Computed values

Crystal  Symmetry  Case  Theory  Remark  Result
diffusion of the Sc self-interstitial along the coincidence interface of Al3Sc(111) with N-terminated TiN(111)  -  matched at 1:4 surface cells, rotated by 0°, TiN strained by -3.4% and -3.4%  GGA-PBEsol  the same calculation in r2SCAN missed its lab check; an idealized interface; the defect's lowest form includes an antisite, and might come apart; a path might leave an antisite behind  migration barrier along [10-1] 2.48 eV; migration barrier along [-12-1] 2.48 eV; lowest-direction migration energy relative to bulk 1.67 eV; migration barrier in the easiest direction minus the bulk's, plus the segregation energy -0.28 eV
adsorbed SbCl₃ on hydroxylated alpha-Al₂O₃(0001), 15.3 bridging OH/nm²  -  coverage 0.73 per nm², intact  ωB97M-V//r²SCAN+rVV10  not checked against measurements  adsorption energy (negative if bound) -0.96 eV
amorphous InGaZnO4  -  O atom (of a hydroxyl; neighbours Zn at 2.00 Å (which has 4 O), Zn at 2.15 Å (4 O), In at 2.18 Å (6 O); H at 0.979 Å; 0.98 Å from the defect) at interstitial H (charge +1; as a hydroxyl; nearest metals Zn at 2.5 Å, Zn at 2.5 Å, In at 2.6 Å, Zn at 2.7 Å and Ga at 3.1 Å)  HSE06 on r²SCAN geometries  such values missed their lab check; a learned potential made the glass; includes a lasting rearrangement of the glass; the sign means little, as η is near 1  electric quadrupole coupling constant C_Q of the O-17 nucleus -5.49 MHz; η (EFG) 0.90
Ni adatom defect on a suspended 1T-HfSe₂ monolayer  -  -  HSE  such sites, shapes and spins missed their lab check  Δz of Ni above the outermost atomic plane (q = +1) 0.48 Å; Bader net charge on nickel in charge state +1 0.38 e; net spin polarization N_↑ − N_↓ in the 0 charge state 0.0 Bohr magnetons; nearest-neighbor distance of the Ni atom (to Se) in the 0 charge state 2.29 Å; Δz of Ni above the outermost atomic plane (q = 0) 0.18 Å; Bader net charge on nickel in charge state 0 -0.04 e
WOF₂(ads) → WF₂(ads) + O(ads) on Si-terminated tetragonal WSi₂(112)  -  -  harmonic transition-state theory on optB88-vdW//rev-vdW-DF2  the same calculation in rev-vdW-DF2 missed its lab check on barriers; the surface itself rearranges  log10 of the reverse rate constant in s⁻¹ at 300 °C, per site at unit coverages 4.9
Heusler Cu₂ScAl  -  r2SCAN structure  r²SCAN + Boltzmann transport with a constant mean free path  this method missed its lab check  ordinary R_H at 295 K (low-field limit, negative if electron-like) 2.72 ×10⁻¹⁰ m³/C
Ta2CrB2  P4/mbm  r2SCAN structure  LAK + Boltzmann transport with a constant mean free path  the same calculation in r2SCAN missed its lab check  apparent charge-carrier density from the modulus of the mean Hall constant at 295 K 1.77 ×10²² cm⁻³; carrier Hall mobility normalised to a mean free path of 1 nm at 295 K 1.21 cm2/V·s
(101) surface of α-cristobalite SiO₂ with 4.9 Q³ silanols/nm²  -  band of the bend of OH bonded to Si (mixed with the motion of the slab's own bonds; Si-O stretch of OH bonded to Si; the 3rd highest in wavenumber of 3 such; one mode per cell) at the reacting site after the step Mo(CO)6 → Mo(CO)5* + CO, 1.6 nm² cell  GGA-PBEsol  not checked against measurements; the product may have lower forms; less sure, as it couples to atoms that were held; rough, from few k-points  integrated IR absorption intensity per cell, summed over both in-plane polarisations 510 km/mol
gaseous SiH3OCH(CH3)2  -  10 Pa in 100 Pa of N2  unimolecular rate theory on ωB97M-V//PBE0-D3(BJ)  this method missed its lab check on main-group rates  log₁₀ of the overall single-step unimolecular decomposition rate (s⁻¹) at 100 °C -21.5; log₁₀ of the overall single-step unimolecular decomposition rate (s⁻¹) at 200 °C -14.1; log₁₀ of the overall single-step unimolecular decomposition rate (s⁻¹) at 300 °C -9.3; log₁₀ of the overall single-step unimolecular decomposition rate (s⁻¹) at 400 °C -5.8; temperature giving a total first-order rate constant of 0.01 s⁻¹ for one-step unimolecular decomposition 560 °C
Ge–Si oxidation by HO₂⁻(aq) in SiGe modeled as the Ge(SiH₃)(OH)₂-SiH₃ cluster  -  2 further explicit waters, etchant at 1 mol/L, multistep oxidation  r²SCAN-D4/SMD//B3LYP-D4  this method missed its lab check; the change with temperature is unreliable; another path, with a much lower barrier, may be taken instead; ωB97M-V's barriers for Ge and SiGe are far above those from measured etch rates  log10 k (Eyring, per bond, k in s⁻¹, 80 °C, 1 M etchant) 6.7
clean Ru(0001)  -  band of the rock of CH3 bonded to N (mixed with the antisymmetric deformation of CH3 bonded to N; the highest in wavenumber of 4 such; 4 modes per cell) at the reacting site after the step Hf(NMe2)4 → Hf(NMe2)3* + NMe2*, 1.0 nm² cell  rev-vdW-DF2  such values missed their lab check in r2SCAN+rVV10; the product may have lower forms  harmonic vibrational frequency (intensity-weighted average) 1225 1/cm
amorphous phase of In-Ga-Zn-O with 3:1:2 cation stoichiometry  -  O vacancy (charge +2)  r²SCAN  not checked against measurements; a learned potential made the glass; without the cell's charged background, about 0.2 eV higher per unit of positive charge; with the core hole its sign may differ; some sites include a lasting rearrangement of the glass  mean of 21 per-site averages of the initial-state O 1s XPS binding energy shift for oxygen within 4 Å of the defect, with respect to the same atoms in its absence 0.16 eV; O 1s core-level shift ΔE_B in the initial-state approximation, averaged over all O within 4 Å of the defect and referenced to those atoms without the defect (lowest value among 21 sites) -0.05 eV; initial-state O 1s binding energy shift (averaged over O atoms within 4 Å of the defect, relative to the same atoms in the defect-free structure, maximum of 21 sites) 0.39 eV
MoSi₂  I4/mmm  isolated [001] nanowire with a diameter of 0.63 nm, made, 18 atoms per repeat, as Mo6Si12, in a competing spin state with moments of up to 0.13 μB that sum to 0.5 μB  r²SCAN  not checked against measurements; another spin state competes  ballistic Landauer conductance normalised to wire cross-sectional area (axial current, 300 K) 1.13 ×10¹⁵ S/m²
B₂H₆ on 1 ML CH₃-capped Si(111) (one CH₃ atop each top Si)  -  coverage 0.87 per nm², intact  RPBE-D3//r²SCAN+rVV10  not checked against measurements  adsorption energy (negative if bound) -0.19 eV
am-Ga₂O₃  -  Ga atom (bonded to 4 O; 2.98 Å from the defect) at interstitial H (charge -1; as a hydroxyl; nearest metals Ga at 2.6 Å, Ga at 2.6 Å, Ga at 2.8 Å, Ga at 2.8 Å and Ga at 2.9 Å)  LAK on r²SCAN geometries  such values missed their lab check; a learned potential made the glass; metals trap two of the electrons, and in HSE06 such forms are almost never as stable as charge +1  ⁷¹Ga NMR quadrupolar coupling parameter C_Q -10.9 MHz
aqueous cleavage of the B-O bond of B(OH)2-OH by H2O2 (keeping its O-O bond)  -  3 further explicit waters, etchant at 1 mol/L, associative path  DLPNO-CCSD(T)/CBS//B3LYP-D4 plus ωB97M-V/SMD solvation  this method missed its lab check; in ωB97M-V/SMD it lies below a neighboring minimum, so is no barrier from that side  ΔG at 25 °C from the separated reactants to the first transition state (B–O bond formation with hydrogen transfer) 67.7 kJ/mol; relative Gibbs energy of TS2 (hydrogen transfer, 25 °C, separated reactants as zero) 61.3 kJ/mol
gas-phase dissociation PCl2(OiPr) → PCl(OiPr) + Cl  -  -  ωB97M-V//ωB97X-D3(BJ)  not checked against measurements  bond dissociation energy (BDE) at 0 K 3.64 eV
otherwise unpassivated AlN(10-10) surface  -  reaction In(CH3)3(g) + NH2* → NH(In(CH3)2)* + CH4(g) (exchange with a surface group; the two bonds swap partners) at a surface Al atom, a neighbouring N bears H, 1.23 nm² cell  r²SCAN+rVV10  the reference surface relaxed to a lower form; the surface rearranged as it relaxed  TS distance between the In and N atoms that become bonded 3.12 Å; TS distance between the C and H atoms that become bonded 1.30 Å; d(In–C) at the TS (bond cleaved) 2.52 Å; d(N–H) at the TS (bond cleaved) 1.52 Å; lower limit of the transition-state imaginary frequency 1032 1/cm
Si₀.₅Ge₀.₅(100) (2×1) reconstruction with one H on each atom of the dimers  -  etch step (*Ge)(*GeH)(*Si)SiH + H2O(g) + H2O(g) → (*Ge)(*GeH)(*Si)Si(OH) + H2(g) + H2O(g) (H2O replacing H, with a second H2O as the proton's relay), at a site where one Si atom starts bonded to H at 1.49, Si at 2.36, Ge at 2.40, Ge at 2.45 Å, 1.22 nm² cell  ωB97M-V//r²SCAN+rVV10 with a CCSD(T) cluster correction  r2SCAN+rVV10 missed its lab check on barriers; one random arrangement of the alloy  activation energy from the adsorbed state 1.53 eV; transition-state energy vs. reactants at infinite separation 0.89 eV; activation energy of the reverse reaction, measured from the adsorbed products 1.95 eV; overall barrier including desorption (largest rise from any state to a later one) 1.53 eV
bare W(110)  -  reaction [C3H8N]* + Hf(NMe2)4 → NMe2* + [C3H8N]Hf(NMe2)3* (Hf(NMe2)4 = tetrakis(dimethylamido)hafnium) at a full inhibitor layer of trimethylamine (bound by NMe3 → C3H8N* + ½ H2; 3.4 per nm²), 1.48 nm² cell, gas at 10 Pa  transition-state theory on r²SCAN+rVV10  not checked against measurements; a structure isn't fully relaxed; from a constrained structure, not a true saddle; with estimated vibrations  log10 of the prefactor of the reaction from the adsorbed state in s⁻¹ at 250 °C 8.5; log10(k/s⁻¹) from the adsorbed state at 250 °C -15.2
splitting of an adsorbed CCCC molecule into 2 C2 adspecies on Ni/Si-terminated NiSi(111)  -  -  optB88-vdW//rev-vdW-DF2  not checked against measurements  reaction energy at infinite separation of the adsorbed species -0.18 eV
CaAu₄Cd₂  I4/mmm  r2SCAN structure  PBEsol + Boltzmann transport with a constant mean free path  the same calculation in r2SCAN missed its lab check; a component's sign depends on the scattering that is assumed  ordinary Hall coefficient R_0 at 295 K in a weak field parallel to a (negative for electron-like carriers) -0.575 ×10⁻¹⁰ m³/C; normal Hall coefficient at 295 K in a weak magnetic field parallel to c (negative for n-type conduction) 1.43 ×10⁻¹⁰ m³/C; ordinary Hall coefficient R_0 in the weak-field limit at 295 K, averaged over directions (negative for electron-like carriers) 0.092 ×10⁻¹⁰ m³/C
Ta  Im-3m  in biaxial tension in (110), equal strains in the plane, free along its normal  r²SCAN  past the first instability in r2SCAN  normal stress σ along the in-plane [001] direction at the highest point of the stress-strain curve (σ > 0 in tension) 8.47 GPa; in-plane normal stress perpendicular to [001] at maximum stress (tension positive) 23.3 GPa; shortest Ta–Ta bond length at peak stress among bonds present in the unstrained crystal 2.74 Å; length of the longest original Ta–Ta bond at the stress maximum 3.70 Å
amorphous Al₂O₃ on an amorphous InGaZnO₄ substrate  -  In atom (bonded to 6 O at 2.06 to 2.33 Å; 3.5 Å from the defect's centre; 4.3 Å into the amorphous InGaZnO4 from the interface) at a Ga vacancy with added 2 H (charge +1; 2.0 Å into the amorphous InGaZnO4 from the interface) in a stack  PBEsol ΔSCF on HSE06 geometries  atoms' shifts narrowly missed their lab check; one small model of the interface; includes a wider rearrangement of the stack; a lower structure may be missing  In 3d BE shift vs. the same atom without the defect -0.23 eV; In 3d core-level shift in the initial-state approximation, with respect to the same atom in the absence of the defect -0.31 eV; final-state relaxation contribution to the In 3d BE shift vs. the same atom with no defect 0.08 eV
3-atom W cluster on clean W₂N(001) in the tetragonal β-Mo₂N structure type  -  lowest form found, unreacted with the surface  r²SCAN+rVV10  this method missed its lab check; rests on an intact structure that is metastable against reacting with the surface; the slab's magnetism may be an artefact; the surface is metastable, as it has a lower form  energy gain per atom on clustering of isolated adatoms (positive if clustering is favourable) 0.70 eV; detachment energy of one atom to an isolated adatom 1.43 eV; formation energy per atom relative to the bulk metal 1.85 eV; average binding energy per atom of the supported cluster, free-atom reference (positive = bound) 6.50 eV
O_i in a supercell of m-HfO₂(001) between TaN(001) electrode slabs  -  7.5 Å from the electrode's outer plane at interface 1, in the monoclinic HfO2, 7.5×10¹³ per cm²  r²SCAN  one site in one model; the defect moves or rebonds away from this site; only one void was searched; not checked against measurements  E_f at the electrode's E_F (O₂ molecule reference) -6.37 eV
Ir  Fm-3m  free-standing 0.67 nm thick (111) film, 3 atomic layers, with 7.8 H atoms/nm² adsorbed in an ordered layer on the top face  r²SCAN  -  relaxed interlayer spacing d_1,2 (layers numbered from the top) 2.179 Å; relaxed interlayer spacing d_2,3 (layers numbered from the top) 2.174 Å
Au  Fm-3m  intrinsic SF on (111)  PBEsol on r²SCAN geometries  -  planar fault energy 32.4 mJ/m²
the gas-phase dissociation CuCl(OH)⁻ → Cu(OH)⁻ + Cl  -  -  ωB97M-V//ωB97X-D3(BJ)  not checked against measurements; the double hybrid and the other functionals disagree  dissociation energy at 0 K 5.54 eV
gas-phase dissociative electron attachment e⁻ + ZrF3(NMe2) → ZrF2(NMe2)⁻ + F  -  -  B2GP-PLYP-D3(BJ)//ωB97X-D3(BJ)  not checked against measurements  thermochemical reaction threshold ΔE(0 K) 6.05 eV
gas-phase dissociative ionization e⁻ + ZnEt(SMe) → Zn(SMe) + C2H5⁺ + 2 e⁻  -  -  B2GP-PLYP-D3(BJ)//ωB97X-D3(BJ)  not checked against measurements  thermochemical reaction threshold ΔE(0 K) 10.86 eV
Si–F bond breaking by H₃PO₄-assisted water attack on the Si(OSiH₃)₃–F cluster model of fluorinated SiO₂ in aqueous media  -  3 further explicit waters, etchant at 1 mol/L, associative path  PBE0-D3(BJ)/SMD//B3LYP-D4  this method missed its lab check  maximum Gibbs energy rise from the reactants or any minimum to a later transition state at 25 °C 71.7 kJ/mol; log10 k (Eyring, per bond, k in s⁻¹, 25 °C, 1 M etchant) 0.2